formula, theory, result
gas-phase (HO)3Si–OCH3, "ωB97M-V (Psi4, def2-TZVPD, basis: jun-cc-pV(Q+d)Z)", D(Si–O) 5.350 eV
H2(H3SiO)Si-OSiH3, CCSD(T) at the basis limit, D(Si–O) 6.020 eV; reaction energy with an F atom -0.910 eV; ΔE_rxn (with CF radical) -1.786 eV
(H3C)3Si-OCH3, CCSD(T) at the basis limit, D(Si–O) 5.185 eV; reaction energy with an F atom -1.795 eV; ΔE_rxn (with CF radical) -3.435 eV
gas-phase F2(HO)Si–OCF3, "MP2 (Psi4, basis: jun-cc-pV(Q+d)Z)", D(Si–O) 6.241 eV